DFT results

| compound | case | theory | remark | log10 of the uptake selectivity for Si₃N₄ over SiO₂ (ratio of rates) at 150 °C | log10 of the uptake selectivity for Si₃N₄ over SiO₂ (ratio of rates) at 250 °C | log10 of the uptake selectivity for Si₃N₄ over SiO₂ (ratio of rates) at 350 °C |
|---|---|---|---|---|---|---|
| amorphous Si₃N₄ (4.3 NH₂ and 4.3 NH per nm²) relative to amorphous SiO₂ (4.1 OH per nm²) | initial uptake of HfCl4 after the inhibitor acetylacetone (enol) (100 Pa; a layer with a one-molecule gap in each cell wherever it stays), precursor partial pressure 10 Pa | transition-state theory on HSE06-D3(BJ)//r2SCAN+rVV10 (no better than guessing on published processes) | r2SCAN+rVV10 missed its lab check on sticking probabilities; first steps on ideal surfaces, not a film's selectivity; one patch of a glass that a learned potential made; the slab has a lower form; this approach missed its lab check on selectivity; uptake on Si3N4 may be too high | 0.0 | 0.0 | 0.0 |